r2SCAN run on GdScO3 (R-3) finished: F_vib including zero-point energy at 50 K = 59 meV per atom, F_vib including zero-point energy at 100 K = 58 meV per atom, F_vib including zero-point energy at 200 K = 48 meV per atom, F_vib including zero-point energy at 298 K = 31 meV per atom, F_vib including zero-point energy at 600 K = -60 meV per atom, F_vib including zero-point energy at 1000 K = -237 meV per atom
r2SCAN run on BiSnSbO6 (P-31c) finished: F_vib including zero-point energy at 50 K = 65 meV per atom, F_vib including zero-point energy at 100 K = 63 meV per atom, F_vib including zero-point energy at 200 K = 52 meV per atom, F_vib including zero-point energy at 298 K = 35 meV per atom, F_vib including zero-point energy at 600 K = -56 meV per atom, F_vib including zero-point energy at 1000 K = -231 meV per atom